Computed values

* Cr4ZnCuS8 (space group I-4m2), neutral sulfur vacancy defect (next to 3 Cr and 1 Cu), vs. pure elements, 28 atoms/cell: PBEsol defect formation energy 2.71 eV
* Zn4MgS4Se (space group Imm2), (100) surface plane, 5.8 Å thin film: HSE06 mean distance to the nearest neighbour 2.324 Å, distance between the film's outermost nuclei 4.307 Å, shortest distance between two atoms 2.275 Å
* Ir3Ti2Sc2 (space group C2/m): r²SCAN lattice constant b 4.375 Å, lattice constant c 7.828 Å, density 10.31 g/cm³, mean distance to the nearest neighbour 2.675 Å, mean distance from Ti to its 7 nearest neighbours 2.666 Å
* PbMgSe2 (space group P-1): r²SCAN lattice constant a 4.109 Å, lattice constant b 7.123 Å, lattice constant c 7.297 Å
* Ti3Ni4Ge2SnSi (space group Imm2): PBEsol energy of formation -0.60 eV per atom
* Tl2MgSiTeSe3 (space group Cm): r²SCAN volume 28.7 Å³ per atom
* Y3Au2Ag3 (space group P-62m), (10-10) surface, 6.4 Å film: WC (remark: doubtful: it includes the strain energy of another functional's geometry) surface energy 1.65 J/m²
* AlIn5As2P4 (space group P1): PBEsol volume 25.2 Å³ per atom